Measurements on Ba3ZnNb2O9 (P-3m1) find a density of 6.511 g/cm³ (1:2 ordered hexagonal perovskite, theoretical density from lattice parameters).
Task: estimate the r2SCAN result for Ba<sub>3</sub>ZnNb<sub>2</sub>O<sub>9</sub> (P-3m1).
Answer: mass density 6.49 g/cc, energy relative to competing phases -24 meV atom⁻¹ and cohesive energy 6.06 eV/atom